BaAu2 (P6/mmm, no. 191) / r²SCAN / plasma energy ħω_p along a 4.6 eV / c-axis plasma frequency 3.2 eV
As2Te3O11 (P-1, no. 2) / r²SCAN+rVV10 / As-projected ⟨ω_ph⟩ 325 cm-1 / Te-projected ⟨ω_ph⟩ 177 cm-1 / O-projected ⟨ω_ph⟩ 441 cm-1
Ga2TeS2 (Cc, no. 9) / r²SCAN+rVV10 / maximum phonon frequency 412 cm-1 / frequency of the uppermost LO branch as q → 0 412 cm-1 / phonon band centre 190 cm-1 / first-moment Debye temperature 365 K / largest phonon band gap 29 cm-1 / energy of zero-point lattice vibrations 35.4 meV atom⁻¹
Mg2VO3(PO4) (Cm) / r²SCAN / NLO coefficient d_powder 4.77 pm/V / maximum second-order NLO coefficient d for co-polarized fundamental and SH waves 10.6 pm/V / Miller coefficient 0.399 pm/V